Task: estimate the HSE06 result for monoclinic Ca2YLu3O8 (Cm) (remark: doubtful: it includes the strain energy of another functional's geometry).
Answer: enthalpy of mixing ΔH_mix from the Cmcm end members CaLu2O4 and CaY2O4 0.352 meV per atom